With HSE06, we obtain for tetragonal Y8Ti (101) (space group I4/mmm) (8.8 Å slab) a WF of 2.7 eV. With r2SCAN+D3(BJ)-ATM, we obtain for neutral Ga_{As} in trigonal Ga4NP2As (space group P3m1) (32-atom cell, μ_i = μ_i(pure element)) a defect formation energy of 1.6 eV. With HSEsol, we obtain for neutral Mo_{Al} in tetragonal WMo2Al (space group P4_2/mmc) (supercell size: 32 atoms) an electronic DOS in a window of about ±0.4 eV centered on the Fermi energy of 0.406 states/eV per atom. With PBEsol, we obtain for tetragonal CsNiC2N2Cl (space group I4/mmm) a largest atomic spin magnetic moment of 1.446 Bohr magnetons.